{"formula": "GaAs", "sg": "F-43m", "case": "vacant Ga site at the Ga-core Lomer edge dislocation, Burgers vector 1/2⟨110⟩, line along ⟨110⟩, glide plane (001), core structure: 5/7 ring, one defect per 16.0 Å of line", "xc": "r²SCAN", "remark": "the crystal between the cell's cores is strongly sheared; a neighbour fills the vacancy at the core or in the bulk", "distance of the lowest-energy site from the dislocation core centre, charge state +3 [angstrom]": 3.5}